First-principles data

## Al impurity at the Σ5 (310)[001] symmetric tilt grain boundary in face-centered cubic Cu, substitutional at a Cu site 2.7 Å from the GB plane, one solute per 0.81 nm²
r2SCAN results
remark: this method missed its lab check
segregation energy relative to a substitutional site in bulk Cu (negative = favorable segregation): -0.02 eV